Computed values

non-crystalline In–Ga–Zn oxide with [In]:[Ga]:[Zn] = 1:4:1, Ga atom (bonded to 4 O; 3.33 Å from the defect) at an O vacancy holding two H (charge +2; as one H on metal and a hydroxyl; the missing O was bonded to 1 In, 1 Ga and 2 Zn; nearest metals Zn at 1.9 Å, Zn at 2.0 Å, Ga at 2.2 Å, In at 2.4 Å and Ga at 3.5 Å) by HSE06 on r²SCAN geometries (remark: such values missed their lab check; a learned potential made the glass; the structure isn't a minimum in HSE06) → quadrupole interaction constant C_Q of the ⁷¹Ga nucleus -4.8 MHz
threefold-coordinated Si atom with one dangling bond and three N neighbours, near the interface between Si3N4 and the polar faces of Al0.25Ga0.75N, 5.1 Å into the amorphous Si3N4 from interface 2, the N face, (000-1), of Al0.25Ga0.75N against Si3N4, total charge 0, reaction: among the atoms of Si-H + NH3, a step that breaks Si-H, Si-H and N-H and forms Si-H, Si-H and H-N by RPBE (remark: one path at one site in one model; a more direct path may be much lower; not checked against measurements) → forward reaction barrier 1.95 eV, backward barrier 1.95 eV
α-cristobalite SiO2(101) with 4.9 single silanols per nm², band of the rock of CH3 bonded to Si (mixed with the motion of the slab's own bonds; the 3rd highest in wavenumber of 3 such; one mode per cell) at the reacting site before the step O-SiMe3* + AlCl3 → O-AlCl2* + SiMe3Cl (earlier: SiMe3(NMe2) binds at O-H and loses NMe2 as HNMe2), 1.6 nm² cell by r²SCAN+rVV10 (remark: less sure, as it couples to atoms that were held) → participation of the named motion in the band 77 %
the gas-phase silylation Cu(hfac)(cod) + SiH4 → Cu(SiH3)(cod) + Hhfac, Hhfac: hexafluoroacetylacetone (enol), cod: 1,5-cyclooctadiene, hfac: hexafluoroacetylacetonate by transition-state theory with Eckart tunneling on ωB97M-V//ωB97X-D3(BJ) (remark: not checked against measurements) → log10 of the bimolecular rate constant in cm³/(molecule·s) at 100 °C (high-pressure limit) -30.8, log10 of the bimolecular rate constant in cm³/(molecule·s) at 200 °C (high-pressure limit) -27.1, log10 of the bimolecular rate constant in cm³/(molecule·s) at 300 °C (high-pressure limit) -24.6, log10 of the bimolecular rate constant in cm³/(molecule·s) at 400 °C (high-pressure limit) -22.9
Mg-doped wurtzite BeO with Mg on 16.7% of cation sites, stress-free, one Be40Mg8O48 SQS, homogeneous ferroelectric reversal along the path through the layered-hexagonal nonpolar reference by PBEsol → spontaneous polarisation along c, taken as half the switched charge 111.1 μC cm⁻²
pre-reaction complex of the gas-phase ligand exchange SnH2(CH3)2 + AlH3 → SnH3(CH3) + AlH2(CH3), spin multiplicity 1 by ωB97X-D3(BJ) → d(Al–C) for the bond formed by the reaction 3.64 angstrom, Mayer bond order of the Al–C bond formed in the reaction 0.00
reaction AlH3(N(CH3)3)* → AlH2(N(CH3)3)* + H* on Al/Ni-terminated NiAl(110) precovered with 2.4 dmap per nm², 1.64 nm² cell, dmap: 1-dimethylamino-2-propoxide by rev-vdW-DF2 (remark: the layer has a lower arrangement that the search missed) → stretched Al-H bond length in the TS geometry (bond breaking) 2.43 angstrom, ν‡ (magnitude of the imaginary frequency, fixed slab) 474 cm-1, net Bader charge of the adsorbate at the transition state 0.39 e, change in forward activation energy on including zero-point energy -0.05 eV
aqueous conversion of [Hf(C3H4O3)(H2O)6]²⁺ (square antiprismatic, singlet, ligand bound by 1 alcohol O and 1 carboxyl O) to [Hf(C3H5O3)(OH)(H2O)4]²⁺ (pentagonal bipyramidal, singlet, ligand bound by 1 alcohol OH and 1 carboxyl O, protonated at coordinated alcohol O), balanced by liquid water; ligand, in any protonation state: L-lactate by ωB97M-V/SMD//B3LYP-D4 with 12 explicit outer waters and a learned potential's vibrations (remark: not checked against measurements; unsure by about 10 kJ/mol) → standard ΔG at 25 °C 6.0 kJ mol⁻¹